Within DFT-PBEsol, tetragonal Al3P2As [I-4m2, tetragonal] (biaxial ε_∥ = +1%, (001) plane) is found to have a volume of 22 Å³/atom.

Experimentally, In2Te5 (phase not stated) has a formation enthalpy of -191.7 kJ/mol. Within HSE06+D3(BJ), In2Te5(I) [Cc] is found to have a formation energy of -0.3 eV/atom.

ZrAl2Si [I4/mmm] was studied in DFT-r2SCAN, where its formation energy equals -0.5 eV/atom.

Within PET-OMAD-S+D3(BJ) (machine-learned potential), monoclinic Au2CaSiSe2Te2 [C2, monoclinic] is found to have a volume of 24 Å³/atom.

Within DFT-r2SCAN, rhombohedral ordered Sn0.4Ge0.6 [R3m, rhombohedral] (remark: metallic, and in good metals electrons carry most of the heat; the lattice part leaves out scattering by electrons, so may be too high) is found to have a lowest optical phonon at the zone centre (negative if imaginary) of 35.50 cm⁻¹, a mean lattice thermal conductivity at 300 K of 21.52 W/(m K), a lattice thermal conductivity across the c axis at 300 K of 23.87 W/(m K) and a mean lattice thermal conductivity at 300 K with a single isotope of each element of 23.29 W/(m K).

Within AM05, tetragonal Au2ZnSiO4 [I-4, tetragonal] is found to have a density of states within about 0.2 eV of the Fermi level of 0.463 states/eV per atom.

Within DFT (LDA), Ti4AuSiN2 [P-6m2] is found to have a formation energy of -1.4 eV/atom.

cubic ScIr2In [Fm-3m, cubic] was studied in DFT-HSE06 (remark: doubtful: it includes the strain energy of another functional's geometry), where its formation energy equals -0.9 eV/atom.

NbMnFeSn [F-43m] was studied in DFT-r2SCAN, where its lowest optical phonon at the zone centre (negative if imaginary) equals 189.9 cm⁻¹.

trigonal CaBiAsO6 [P312, trigonal] was studied in AFQMC, where its cohesive energy equals 4.341 eV/atom.

orthorhombic ordered In0.25Al0.75P0.75Sb0.25 [Pmm2, orthorhombic] was studied in DD-PBE0, where its calculated band gap equals 1.5 eV.

rhombohedral Hf2Ta3Pt [R-3m, rhombohedral] was studied in PET-OMat-S (machine-learned potential), where its formation energy equals -0.3 eV/atom.

HgCd2Te3 [Pmn21] (on the lattice of PbCd2Te3) was studied in DFT-HSE06, where its calculated band gap equals 1.5 eV.

Within evGW0@r2SCAN, monoclinic Ba2CdB2O6 [C2/m, monoclinic] is found to have a calculated band gap of 5.7 eV.

LiAgB2O4 [I-4] was studied in DFT-PBEsol, where its lowest optical phonon at the zone centre (negative if imaginary) equals 133.4 cm⁻¹, its mean electronic relative permittivity equals 3.749, its long-wavelength refractive index (mean over directions) equals 1.936 and its birefringence (extraordinary less ordinary index) equals 0.002.

Mg2SiGeAs4 [I-4] was studied in WC, where its calculated smallest direct gap equals 0.999 eV.